crystal & space group & system & theory & remark & ¹³C isotropic hyperfine parameter a$_{iso}$ [MHz] & dipolar ¹³C hyperfine coupling constant T (A∥ = a$_{iso}$ + 2T) [MHz] \\
\hline
cubic diamond (carbon) & - & substitutional zinc dopant, charge +1, spin 3/2, about Td symmetry, nucleus: C with 3 C at 1.50 Å and 1 Zn at 1.82 Å, with the most spin, mean of 4 alike & r²SCAN on HSE06 geometries & in a test radical the isotropic part was over 25% off the all-electron value & 22.5 & 15.1 \\
4H-SiC & P63mc & Ca on Si's site, 4H polytype, charge 0, spin 1, on the quasi-cubic site of Si, about Cs symmetry, nucleus: C with 3 Si at 1.81 to 1.82 Å and 1 Ca at 2.23 Å, 3.72 Å from the atom with the most spin & r²SCAN on HSE06 geometries & in a test radical the isotropic part was over 25% off the all-electron value & 11.4 & 9.10 \\